r2SCAN+SOC run on ordered Mg0.5Hg0.5S (space group Cm) finished: valence spin splitting = 15 meV, valence spin splitting coefficient α = 0.49 eV Å, conduction spin splitting = 0.00 meV, conduction spin splitting coefficient α = 0.09 eV Å